Calculated properties

InAg₂Tb (space group No. 225), (100) slab, outermost layer half a layer of Ag, subsurface TbIn | r²SCAN | electron work function 3.95 eV
Y₃C₄ (space group No. 128), Y vacancy (V(Y)) diffusion, path: the easiest that leads in all three directions | r2SCAN on a learned potential's paths | 3D migration barrier 1.73 eV